First-principles data

CuPt-ordered Ga2PAs (11-20), film 4.0 angstroms in thickness | PBE0@PBE | calculated smallest direct gap 3.306 eV; vs lab value: GaP0.5As0.5 (alloy, F-43m): smallest direct gap 2.04 eV (polycrystal, 1e+17 carriers per cm³, 300 K, electroreflectance)
GaAl7As4Sb4 [#8] | PBE (remark: doubtful: it includes the strain energy of another functional's geometry) | energy of formation -0.28 eV/atom
PbGeO4 (010) [#65], film 13.7 angstroms in thickness | PBE | mean distance to the nearest neighbour 1.981 Å | distance between the film's outermost nuclei 12.88 Å | shortest distance between two atoms 1.887 Å
Hf3S2Se3Te [#156] | optB88-vdW | density of states within about 0.4 eV of the Fermi level 0.140 states/eV per atom
WSeS, sheet | PBE | calculated widest gap near the Fermi level 1.711 eV | calculated gap between filled and empty levels 1.711 eV
PtCuAl4 (11-20) [#166], film 8.2 angstroms in thickness | PBEsol | surface energy 1.50 J/m2
W3MoGe2Si6 [#44] | PBE | energy of formation -0.25 eV/atom
t-LaNbO4 (001), film 11.5 angstroms in thickness | PBE0@PBE | ionization energy 8.44 eV
Rh, (111) film, about 11 Å thick, with gold in place of the outermost rhodium | r2SCAN | calculated band gap 0.00 eV
chalcopyrite CaGeN2, Ga_Ge center, 1/8 substitution | PBE (remark: doubtful: it includes the strain energy of another functional's geometry) | substitution energy 1.06 eV
Bi2SSeTe [#160], sheet, 1 ML | SevenNet-l3i5+D3(BJ) (machine-learned potential) | cleavage energy 0.42 J/m2
BiSb3Te6 [#8], Ti_Sb center (site 2 of 3), 1/9 substitution | PBE+D3(BJ) | lattice constant a 7.416 Å | lattice constant b 4.277 Å | lattice constant c 20.04 Å | mean distance from the doped site to its 6 nearest neighbours 2.838 Å | change in volume per atom -1.459 %
Ni, (110) film, about 7 Å thick, with iron in place of the outermost nickel | PBEsol | mean distance to the nearest neighbour 2.391 Å | height between the outermost atoms 6.014 Å | distance from a replaced site to the nearest atom of the rest of the film 2.387 Å
InAlSbAs (11-20) [#156], film 6.6 angstroms in thickness | PBEsol0 | calculated smallest direct gap 2.303 eV
CsNC [Amm2] | r2SCAN | volume 25.6 Å³/atom
InGaP2 [#156], neutral Vac_P center (site 1 of 6), 36-atom supercell, referenced to the pure elements | PET-OMat-S (machine-learned potential) | defect formation energy 1.89 eV